Calculated properties

Calculations on the nickel rhodium silicide Ni3RhSi4 [#6] with r2SCAN yield an average QTAIM charge of Ni of -0.44 e, an average QTAIM charge of Rh of -1.03 e and an average QTAIM charge of Si of 0.59 e.

With r²SCAN+rVV10, we obtain for Rb2CeYSe4 [P2/m] an average QTAIM charge of Rb of 0.79 e, an average QTAIM charge of Ce of 1.81 e, an average QTAIM charge of Y of 1.98 e and an average QTAIM charge of Se of -1.34 e.

Calculations on the calcium palladium arsenide Ca3Pd2As3 [#63] with r2SCAN yield an average QTAIM charge of Ca of 1.43 e, an average QTAIM charge of Pd of -0.71 e and an average QTAIM charge of As of -0.95 e.

Calculations on intermetallic YHfRh [#12] with r2SCAN yield an average QTAIM charge of Y of 1.47 e, an average QTAIM charge of Hf of 0.72 e and an average QTAIM charge of Rh of -2.19 e.

With r2SCAN, we obtain for intermetallic Pd9AgZn2 [#123] an average QTAIM charge of Pd of -0.15 e, an average QTAIM charge of Ag of 0.16 e and an average QTAIM charge of Zn of 0.58 e.

With r2SCAN, we obtain for BaInAlF6 [P3m1] an average QTAIM charge of Ba of 1.76 e, an average QTAIM charge of In of 0.94 e, an average QTAIM charge of Al of 2.63 e and an average QTAIM charge of F of -0.89 e.

Calculations on Lu(SeO3)F [#11] with r2SCAN yield an average QTAIM charge of Lu of 2.33 e, an average QTAIM charge of Se of 2.11 e, an average QTAIM charge of O of -1.21 e and an average QTAIM charge of F of -0.81 e.

With r2SCAN, we obtain for the nickel aluminum germanide Ni12AlGe3 [#123] an average QTAIM charge of Ni of -0.23 e, an average QTAIM charge of Al of 2.05 e and an average QTAIM charge of Ge of 0.22 e.

Calculations on the lanthanum gallium bromide La3GaBr3 [#221] with r²SCAN+rVV10 yield an average QTAIM charge of La of 1.43 e, an average QTAIM charge of Ga of -1.77 e and an average QTAIM charge of Br of -0.84 e.

Calculations on the potassium europium bromide KEuBr3 [#63] with r²SCAN+rVV10 yield an average QTAIM charge of K of 0.85 e, an average QTAIM charge of Eu of 1.53 e and an average QTAIM charge of Br of -0.79 e.

With r²SCAN+rVV10, we obtain for the calcium cadmium tin chloride Ca2CdSnCl8 [#10] an average QTAIM charge of Ca of 1.61 e, an average QTAIM charge of Cd of 1.26 e, an average QTAIM charge of Sn of 1.38 e and an average QTAIM charge of Cl of -0.73 e.

Calculations on ordered Mg0.5Zn0.5Sn [#123] with r2SCAN yield an average QTAIM charge of Mg of 1.53 e, an average QTAIM charge of Zn of -0.15 e and an average QTAIM charge of Sn of -0.69 e.

Calculations on C18H18SiSn [#2] with r²SCAN+rVV10 yield an average QTAIM charge of Sn of 1.27 e, an average QTAIM charge of Si of 1.97 e, an average QTAIM charge of C of -0.11 e and an average QTAIM charge of H of -0.07 e.

Calculations on MgBe2TeO6 [#15] with r2SCAN yield an average QTAIM charge of Mg of 1.76 e, an average QTAIM charge of Be of 1.76 e, an average QTAIM charge of Te of 3.43 e and an average QTAIM charge of O of -1.45 e.

Calculations on intermetallic ThCo2Sn2 [#129] with r2SCAN yield an average QTAIM charge of Th of 1.75 e, an average QTAIM charge of Co of -0.56 e and an average QTAIM charge of Sn of -0.31 e.

Calculations on CaRh4As12 [Im-3] with r2SCAN yield an average QTAIM charge of Ca of 1.44 e, an average QTAIM charge of Rh of -0.17 e and an average QTAIM charge of As of -0.06 e.

Calculations on the bismuth zinc iron oxide Bi2ZnFeO6 [#99] with r²SCAN+U yield an average QTAIM charge of Bi of 1.96 e, an average QTAIM charge of Zn of 1.36 e, an average QTAIM charge of Fe of 1.88 e and an average QTAIM charge of O of -1.19 e.

With r²SCAN+rVV10, we obtain for the rubidium potassium indium iodide Rb2K3InI6 [#12] an average QTAIM charge of Rb of 0.82 e, an average QTAIM charge of K of 0.83 e, an average QTAIM charge of In of 0.64 e and an average QTAIM charge of I of -0.79 e.

Calculations on intermetallic Y2CoGa3 [#8] with r2SCAN yield an average QTAIM charge of Y of 1.60 e, an average QTAIM charge of Co of -0.74 e and an average QTAIM charge of Ga of -0.82 e.

With r2SCAN, we obtain for intermetallic SrMgNiGa [#160] an average QTAIM charge of Sr of 1.29 e, an average QTAIM charge of Mg of 1.11 e, an average QTAIM charge of Ni of -1.39 e and an average QTAIM charge of Ga of -1.01 e.

Calculations on intermetallic Mg3Rh4Ga [#123] with r2SCAN yield an average QTAIM charge of Mg of 1.59 e, an average QTAIM charge of Rh of -1.31 e and an average QTAIM charge of Ga of 0.46 e.

Calculations on intermetallic Ba3Au8Bi3 [#12] with r²SCAN+rVV10 yield an average QTAIM charge of Ba of 1.35 e, an average QTAIM charge of Au of -0.57 e and an average QTAIM charge of Bi of 0.17 e.

With r²SCAN+rVV10, we obtain for KAuI4 [P21/c] an average QTAIM charge of K of 0.84 e, an average QTAIM charge of Au of 0.13 e and an average QTAIM charge of I of -0.24 e.

With r2SCAN, we obtain for Y3MgRhIr2Sn2 [#38] an average QTAIM charge of Y of 1.69 e, an average QTAIM charge of Mg of 1.45 e, an average QTAIM charge of Rh of -1.78 e, an average QTAIM charge of Ir of -2.25 e and an average QTAIM charge of Sn of -0.11 e.

Calculations on intermetallic TaRu2 [#62] with r2SCAN yield an average QTAIM charge of Ta of 1.39 e and an average QTAIM charge of Ru of -0.69 e.

With r2SCAN, we obtain for La2Pt2Si [Immm] an average QTAIM charge of La of 1.47 e, an average QTAIM charge of Pt of -1.29 e and an average QTAIM charge of Si of -0.35 e.

Calculations on ordered Zr0.5Ti0.5Fe [#225] with r2SCAN yield an average QTAIM charge of Zr of 1.23 e, an average QTAIM charge of Ti of 1.15 e and an average QTAIM charge of Fe of -1.19 e.

Calculations on Ba2Pt6AlGe [C2/m] with r2SCAN yield an average QTAIM charge of Ba of 1.38 e, an average QTAIM charge of Pt of -0.88 e, an average QTAIM charge of Al of 2.01 e and an average QTAIM charge of Ge of 0.49 e.

Calculations on La2YZrP4 [P2/m] with r2SCAN yield an average QTAIM charge of La of 1.63 e, an average QTAIM charge of Y of 1.83 e, an average QTAIM charge of Zr of 1.88 e and an average QTAIM charge of P of -1.74 e.

With r2SCAN, we obtain for the magnesium scandium niobium nitride MgSc2Nb3N6 [#12] an average QTAIM charge of Mg of 1.72 e, an average QTAIM charge of Sc of 1.82 e, an average QTAIM charge of Nb of 1.93 e and an average QTAIM charge of N of -1.86 e.

With r2SCAN, we obtain for the cesium hafnium molybdenum oxide Cs8HfMo6O24 [#12] an average QTAIM charge of Cs of 0.90 e, an average QTAIM charge of Hf of 2.79 e, an average QTAIM charge of Mo of 2.68 e and an average QTAIM charge of O of -1.09 e.

With r2SCAN, we obtain for Y4PNSe2 [#10] an average QTAIM charge of Y of 1.78 e, an average QTAIM charge of P of -2.08 e, an average QTAIM charge of N of -2.06 e and an average QTAIM charge of Se of -1.49 e.